Computed values

Within DFT-HSE06, LiBi2InO6 in R3, No. 146 is found to have a computed smallest valence-to-conduction band separation at the same k-point of 2.21 eV, a computed SOC-corrected band gap of 1.86 eV and a computed lowest direct energy gap with spin–orbit effects of 2.17 eV. Nb5GaGe2 in I4/mcm was studied in DFT-r2SCAN, where its CIELAB lightness L* equals 78, its CIELAB a* equals 0.00, its CIELAB yellow-blue coordinate b* equals 2 and its C* value in CIELAB color space equals 2. GeNb2Se6 in C2/m, No. 12 was studied in r2SCAN+rVV10, where its worst-axis ρ_0λ equals 416 ×10⁻¹⁶ Ω m². Within r2SCAN+U, MgV5O10 in P1, No. 1 is found to have an effective electron mass at 30° to the b* axis of 3.0 m0, a m_e* at 31° from the ab-plane normal of 12 m0 and an electron mass 11° off the a-axis of 14 m0. Pt4GaGe in P4/mmm, No. 123 was studied in DFT-r2SCAN, where its imaginary dielectric function ε_2 (interband only) at 3 eV equals 12 and its imaginary dielectric function ε_2 (interband only) at 5 eV equals 7.7. Ba2Pt in P42/mnm, No. 136 was studied in DFT-r2SCAN, where its DOS at the Fermi level equals 0.35 per eV per atom. Pd2AgZn9 in P4/mmm, No. 123 was studied in DFT-r2SCAN, where its imaginary dielectric function ε_2 (interband only) at 3 eV equals 8.6 and its imaginary dielectric function ε_2 (interband only) at 5 eV equals 5.4. Within DFT-r2SCAN, RbZn4(BO3)3 in P2/c, No. 13 is found to have a shear modulus of elasticity of 24.2 GPa, a tensile modulus of 64.3 GPa, a Poisson's ratio (μ) of 0.33, a D_calc of 4.00 g cm⁻³, a K of 53.9 GPa and a Ranganathan–Ostoja-Starzewski anisotropy index of 1.9. LaMg2Cu9 in P63/mmc, No. 194 was studied in DFT-r2SCAN, where its principal component of the electric field gradient at the lanthanum site equals 5.58 ×10²¹ V/m², its EFG asymmetry parameter η at the La site equals 0.00, its La NQCC (absolute value) equals 27.8 MHz, its highest La NQR frequency equals 5.95 MHz and its principal component of the electric field gradient at the magnesium site equals -0.02 ×10²¹ V/m². Ta4MoSe9S in R3m, No. 160 was studied in r2SCAN+rVV10, where its shortest Ta–S bond length equals 2.48 angstrom, its shortest Mo–Se bond length equals 2.55 angstrom and its shortest Ta–Se bond length equals 2.59 angstrom. Within DFT-r2SCAN, MnIr3Zn2 in Cmmm, No. 65 is found to have a Mn-3d N(E_F) per eV per Mn atom of 0.65, an Ir-5d N(E_F) per eV per Ir atom of 0.72 and a Zn-3d N(E_F) per eV per Zn atom of 0.028. Hf2RuAu6 in C2/m, No. 12 was studied in DFT-r2SCAN, where its N(E_F) with SOC equals 0.35 per eV per atom.